First-principles data

compound; functional; remark; closest Cu-Cu approach [angstrom]
the Σ9 (5 5 11)/(1 1 13)[1-10] asymmetric tilt grain boundary in fcc Cu; r²SCAN; may depend on the cell's size; 2.34